transition-state theory on HSE06-D3(BJ)//r²SCAN+rVV10 gives bis(cyclopentadienyl)dimethylhafnium adsorbed on a full inhibitor layer of butanethiol (bound by BuSH + OH* → C4H9S* + H2O; 3.3 per nm²) on a-HfO2 slab with 6.7 surface OH per nm² (10 Pa gas pressure, 1.19 nm² cell) (remark: not checked against measurements; one patch of a glass that a learned potential made; with estimated vibrations) a log10 θeq of the intact molecule at 250 °C, neglecting reactions of -7.6. RPBE//rev-vdW-DF2 predicts that Si(CH3)2(OH)(a) → Si(CH3)(OH)(a) + CH3(a) on the ruthenium (0001) surface has a transition-state energy relative to the adsorbed reactant of 0.33 eV. r²SCAN ΔSCF on r²SCAN+rVV10 geometries gives an O atom (in OH; bonded to H, and to 3 Mo of the surface) of the adsorbed product of the step H2O → OH* + H* (H2O dissociates at a bond to H) on Mo(110) surface with a 1/2 ML (2×1) oxygen overlayer in threefold sites (adsorption density 0.89 nm⁻²) (remark: the product may have lower forms) an O 1s BE (vs. EF, one-point calibration to experiment) of 532.12 eV. HSE06 gives oxygen vacancy with incorporated nitrogen near the interface between amorphous Al2O3 and the amorphous InGaZn4O7 beneath it (at a depth of 0.2 Å in amorphous InGaZn4O7 from interface 2) (remark: one site in one model; this method missed its lab check) a Fermi-contact term A_iso for N-14, atom of highest spin density, q = 0 of 26.7 MHz.